Simulation summary

Task: estimate the r2SCAN result for Au6GaSi [P-1].
Answer: L* (CIELAB colour) 90, CIELAB a* -1, colour coordinate b* 3 and CIELAB chroma 3

Q: What does HSE06 give for triclinic C11H7NO6 [P-1, triclinic]?
A: The calculated electronic band gap is 2.93 eV.

Task: estimate the r2SCAN result for orthorhombic La2GeSi3 [Pmm2, orthorhombic].
Answer: small-sphere absorption in water over the 400–700 nm range 18 μm²/μm³ and small-sphere absorption in water over the 700–1350 nm range 4.7 μm²/μm³

Q: What does r2SCAN give for orthorhombic CrNi2B4 [Immm, orthorhombic]?
A: The fractional change in magnetic moment per fractional change in volume is 2.08 and the bulk modulus is 254 GPa.

Task: estimate the r2SCAN+U+rVV10 result for CuF2·2H2O [C2/m].
Answer: electric field gradient Vzz at Cu -20.9 ×10²¹ V/m², (Vxx − Vyy)/Vzz at the Cu site 0.09, absolute value of the nuclear quadrupole coupling constant of copper 111 MHz, Cu NQR frequency ν_NQR (highest line) 55.6 MHz, electric field gradient Vzz at O -15.7 ×10²¹ V/m² and (Vxx − Vyy)/Vzz at the O site 0.44

Task: estimate the r2SCAN result for Yb3H8 [P-31m].
Answer: magnitude of the Yb spin magnetic moment with spin-orbit coupling 0.49 μ_B and net spin moment with SOC 0.18 μB per formula unit

Task: estimate the r2SCAN result for orthorhombic Nb3B3C [Cmcm, orthorhombic].
Answer: compression modulus 287 GPa

Q: What does r2SCAN give for orthorhombic KSr2F6 [Immm, orthorhombic]?
A: The absolute VBM↑–VBM↓ separation is 0.00 eV.

Task: estimate the r2SCAN result for cubic LiZrRhGe [F-43m, cubic].
Answer: conduction-band density-of-states effective mass 9.7 m0, effective conduction band density of states (300 K) 7.5e+20 cm⁻³, splitting between the lowest and second-lowest conduction bands 0.21 eV, hole mass 1.0 m0, density of states effective mass of holes 4.9 m0 and effective valence band density of states (300 K) 2.7e+20 cm⁻³

Task: estimate the r2SCAN result for hexagonal LuPbH [P-6m2, hexagonal].
Answer: plasma frequency 5.50 eV, Fermi velocity vF (rms) 10.3 ×10⁵ m/s, electrical resistivity times electron MFP 17.0 ×10⁻¹⁶ Ω m², smallest principal plasma frequency 2.55 eV, largest principal plasma frequency 6.49 eV and ρ × λ (best axis) 12.3 ×10⁻¹⁶ Ω m²

Q: What does r2SCAN+U give for monoclinic Bi2CoMnO6 [C2/c, monoclinic]?
A: The elastic constant C46 is -9.2 GPa.

Q: What does r2SCAN give for monoclinic Mg7Al3 [C2/m, monoclinic]?
A: The Al 3p orbital occupancy per atom is 3.3 and the barycentre of the filled part of the Al 3p band referenced to the Fermi energy is -2.72 eV.

Task: estimate the r2SCAN result for rhombohedral potassium metathioborate (KBS2) [R-3c, rhombohedral].
Answer: electric field gradient Vzz at K -0.36 ×10²¹ V/m², (Vxx − Vyy)/Vzz at the K site 0.70, absolute value of the nuclear quadrupole coupling constant of potassium 0.531 MHz, K NQR frequency ν_NQR (highest line) 0.287 MHz, electric field gradient Vzz at B 2.36 ×10²¹ V/m² and (Vxx − Vyy)/Vzz at the B site 0.41

Q: What does r2SCAN+U give for Gd-211 (Gd211)?
A: The distance to the convex hull is 0.0 meV per atom and the density is 7.76 g/cm³.

Q: What does r2SCAN give for rhombohedral Ni3Rh3Pt [R-3, rhombohedral]?
A: The plasma frequency is 4.07 eV, the Fermi velocity vF (rms) is 2.67 ×10⁵ m/s, the electrical resistivity times electron MFP is 8.96 ×10⁻¹⁶ Ω m², the smallest principal plasma frequency is 3.88 eV, the largest principal plasma frequency is 4.42 eV and the ρ × λ (best axis) is 7.93 ×10⁻¹⁶ Ω m².

Q: What does r2SCAN give for CuAlSeS [Cc]?
A: The shear modulus is 34.8 GPa, the elastic modulus (E) is 91.1 GPa, the Poisson's ratio ν is 0.31, the density is 4.20 g/cm³, the bulk modulus is 79.5 GPa and the universal anisotropy index A^U is 0.78.